Simulation summary

Q: What does DFT-HSE06 give for AlSiS3 [R-3, No. 148]?
A: The calculated E_g is 3.3 eV.

Q: What does DFT-r2SCAN give for the (113) surface plane of Ca9W2O9 [P4/nmm, No. 129]?
A: The electron work function is 1.5 eV.

Task: estimate the r²SCAN+rVV10 result for Bi3GaS6 [P21/m, No. 11].
Answer: formation energy per atom -0.5 eV atom⁻¹

Q: What does RPA on RPBE's orbitals, for r²SCAN+rVV10's lowest face give for Al3C [R-3m, No. 166]?
A: The γ_RPA is 1.23 J m-2.

Task: estimate the DFT-r2SCAN result for RbLi2Mn3SbAs2 [P4/nmm, No. 129].
Answer: volumetric mass density 4.40 g cm⁻³, energy above the convex hull of competing phases 42 meV atom⁻¹ and atomisation energy per atom 3.04 eV atom⁻¹

In the lab, Ag2F (P-3m1) shows a density of 8.57 g/cm³.
Q: What does SCAN give for silver subfluoride (Ag2F)?
A: The volumetric mass density is 8.86 g cm⁻³ and the density of states at the Fermi energy is 0.11 per eV per atom.

Q: What does DFT-r2SCAN give for Li2AgIn4Rh5F30 [P-3, No. 147]?
A: The cell volume per atom is 13 Å³/atom.

Q: What does DFT-r2SCAN give for BiTa3O9 [Pnma, No. 62]?
A: The calculated E_g is 3.3 eV.